Calculated properties

* rhombohedral HfNiSi (R-3m): r2SCAN+rVV10 formation energy -0.61 eV per atom
* trigonal Ga$_6$TeSe$_2$S$_3$ (P3m1): DFT (LDA) (remark: doubtful: it includes the strain energy of another functional's geometry) formation energy -0.55 eV per atom
* Hg3Mg6Se4S2Te3 (Cm): WC (remark: doubtful: it includes the strain energy of another functional's geometry) formation energy -0.88 eV per atom
* monoclinic K$_2$Na$_2$ZnCd$_3$Bi$_2$Sb$_2$ (Cm): DFT-r2SCAN formation energy -0.40 eV per atom
* orthorhombic TaFeP (Pnma): MS1 (remark: doubtful: it includes the strain energy of another functional's geometry) formation energy -0.72 eV per atom
* orthorhombic InAl$_4$AsSb$_2$P$_2$ (Imm2): PET-OMat-S (machine-learned potential) formation energy -0.31 eV per atom
* La3Y3P2As4 (C2): DFT-PBEsol formation energy -1.56 eV per atom
* Ta2VFe (Fm-3m): DFT-HSE06 (remark: doubtful: it includes the strain energy of another functional's geometry) formation energy 0.16 eV per atom
* monoclinic V$_2$Sn$_2$SSe$_7$ (Cm): MS-PBEl (remark: doubtful: it includes the strain energy of another functional's geometry) formation energy -0.44 eV per atom
* monoclinic Pt$_2$Cu$_5$ (C2/c): DFT-r2SCAN formation energy -0.12 eV per atom
* tetragonal TiPt (P4/mmm): DFT-r2SCAN formation energy -0.97 eV per atom
* orthorhombic Ca$_2$IrRhZn$_4$ (Amm2): OFR2 (remark: doubtful: it includes the strain energy of another functional's geometry) formation energy -0.37 eV per atom
* hexagonal Zr$_2$V$_3$Ru (P6$_3$/mmc): PET-OMAD-S (machine-learned potential) formation energy -0.21 eV per atom
* Sc8C2Bi3Pb (Amm2): DFT-PBEsol (remark: doubtful: it relaxed to a cell whose proportions differ from the given one's by over 8%) formation energy -0.76 eV per atom
* tetragonal IrRh$_2$Ni$_5$ (I4/mmm): BEEF-vdW (remark: doubtful: it includes the strain energy of another functional's geometry) formation energy 0.05 eV per atom
* monoclinic Sr$_3$CaRu$_2$O$_9$ (P2$_1$/c): DFT-r2SCAN (remark: not the ground state) formation energy -2.35 eV per atom